First-principles data

With HSE06, we obtain for a pair made of a Cl-for-O substitution and an Al-for-Zr substitution in monoclinic ZrO$_2$ (charge -1, spin 1/2, on the O site with 3 Zr at a mean 2.09 Å, about C1 symmetry, nucleus: Zr with 6 O at 2.11 to 2.29 Å and 1 Cl at 2.52 Å, with the most spin) (remark: hardly checked against measurements for such a metal; the orbital term is left out, and may be large; the isotropic part lacks core polarization) a b(⁹¹Zr) (axial hf coupling, A∥ = a + 2b) of -11.1 MHz.
With DD-PBE0 on HSE06 geometries, we obtain for a pair made of a Ta-for-Hf substitution and an Al-for-Zr substitution in ordered Hf$_{0.5}$Zr$_{0.5}$O$_2$ (Pc, no. 7) (polar orthorhombic phase, Hf and Zr in alternate (001) planes, charge +1, spin 1/2, about C1 symmetry, nucleus: Zr with 7 O at 2.04 to 2.30 Å, 3.67 Å from the atom with the most spin) (remark: hardly checked against measurements for such a metal; a lower, rearranged state exists; the isotropic part lacks core polarization) a b(⁹¹Zr) (axial hf coupling, A∥ = a + 2b) of 0.16 MHz.